Simulation summary

tetragonal In2AuPd2Mg5 [P4/mbm] | r2SCAN | imaginary dielectric function ε_2 (interband only) at 3 eV 5.7 | imaginary dielectric function ε_2 (interband only) at 5 eV 2.7
orthorhombic FeCr3Ta4 [Pmmm] | r2SCAN | imaginary dielectric function ε_2 (interband only) at 0.5 eV 51 | imaginary dielectric function ε_2 (interband only) at 0.75 eV 41 | imaginary dielectric function ε_2 (interband only) at 1 eV 31 | imaginary dielectric function ε_2 (interband only) at 1.25 eV 23 | imaginary dielectric function ε_2 (interband only) at 1.5 eV 22 | imaginary dielectric function ε_2 (interband only) at 2 eV 26
tetragonal InPd2BaGe [P4/nmm] | r2SCAN | imaginary dielectric function ε_2 (interband only) at 3 eV 7.2 | imaginary dielectric function ε_2 (interband only) at 5 eV 6.2
rhombohedral TiZrCN [R3m] | r2SCAN | imaginary dielectric function ε_2 (interband only) at 0.5 eV 14 | imaginary dielectric function ε_2 (interband only) at 0.75 eV 4.1 | imaginary dielectric function ε_2 (interband only) at 1 eV 4.9 | imaginary dielectric function ε_2 (interband only) at 1.25 eV 4.6 | imaginary dielectric function ε_2 (interband only) at 1.5 eV 4.0 | imaginary dielectric function ε_2 (interband only) at 2 eV 3.8
orthorhombic SnHg2I2 [Cmmm] | r2SCAN+rVV10 | imaginary dielectric function ε_2 (interband only) at 3 eV 7.6 | imaginary dielectric function ε_2 (interband only) at 5 eV 5.3
tetragonal Sn3ZnAg4Sr2 [P-4m2] | r2SCAN | imaginary dielectric function ε_2 (interband only) at 0.5 eV 77 | imaginary dielectric function ε_2 (interband only) at 0.75 eV 35 | imaginary dielectric function ε_2 (interband only) at 1 eV 28 | imaginary dielectric function ε_2 (interband only) at 1.25 eV 25 | imaginary dielectric function ε_2 (interband only) at 1.5 eV 17 | imaginary dielectric function ε_2 (interband only) at 2 eV 11
orthorhombic Al9Co3Y2 [Cmcm] | r2SCAN | imaginary dielectric function ε_2 (interband only) at 3 eV 22 | imaginary dielectric function ε_2 (interband only) at 5 eV 11
cubic GaW3 [Pm-3n] | r2SCAN | imaginary dielectric function ε_2 (interband only) at 0.5 eV 40 | imaginary dielectric function ε_2 (interband only) at 0.75 eV 49 | imaginary dielectric function ε_2 (interband only) at 1 eV 27 | imaginary dielectric function ε_2 (interband only) at 1.25 eV 21 | imaginary dielectric function ε_2 (interband only) at 1.5 eV 29 | imaginary dielectric function ε_2 (interband only) at 2 eV 30
rhombohedral BiY8As3Te4 [R-3m] | r2SCAN+rVV10 | imaginary dielectric function ε_2 (interband only) at 0.5 eV 14 | imaginary dielectric function ε_2 (interband only) at 0.75 eV 5.6 | imaginary dielectric function ε_2 (interband only) at 1 eV 7.1 | imaginary dielectric function ε_2 (interband only) at 1.25 eV 4.9 | imaginary dielectric function ε_2 (interband only) at 1.5 eV 3.2 | imaginary dielectric function ε_2 (interband only) at 2 eV 4.9
orthorhombic PdMg5 [Cmmm] | r2SCAN | imaginary dielectric function ε_2 (interband only) at 3 eV 5.6 | imaginary dielectric function ε_2 (interband only) at 5 eV 2.5
rhombohedral GaPd4MgSc2 [R-3m] | r2SCAN | imaginary dielectric function ε_2 (interband only) at 3 eV 8.6 | imaginary dielectric function ε_2 (interband only) at 5 eV 9.2
LaYPt2Si2 [P-3m1] | r2SCAN | imaginary dielectric function ε_2 (interband only) at 3 eV 6.7 | imaginary dielectric function ε_2 (interband only) at 5 eV 7.0
orthorhombic Al6Zn2Pd [Immm] | r2SCAN | imaginary dielectric function ε_2 (interband only) at 0.5 eV 55 | imaginary dielectric function ε_2 (interband only) at 0.75 eV 34 | imaginary dielectric function ε_2 (interband only) at 1 eV 15 | imaginary dielectric function ε_2 (interband only) at 1.25 eV 10 | imaginary dielectric function ε_2 (interband only) at 1.5 eV 9.5 | imaginary dielectric function ε_2 (interband only) at 2 eV 15
monoclinic HfY5P6 [C2/m] | r2SCAN | imaginary dielectric function ε_2 (interband only) at 3 eV 10 | imaginary dielectric function ε_2 (interband only) at 5 eV 8.6
LaRuRh2Ga4 [R-3m] | r2SCAN | imaginary dielectric function ε_2 (interband only) at 0.5 eV 33 | imaginary dielectric function ε_2 (interband only) at 0.75 eV 28 | imaginary dielectric function ε_2 (interband only) at 1 eV 27 | imaginary dielectric function ε_2 (interband only) at 1.25 eV 25 | imaginary dielectric function ε_2 (interband only) at 1.5 eV 23 | imaginary dielectric function ε_2 (interband only) at 2 eV 14
Y2PtAgGa4 [Amm2] | r2SCAN | imaginary dielectric function ε_2 (interband only) at 3 eV 15 | imaginary dielectric function ε_2 (interband only) at 5 eV 9.2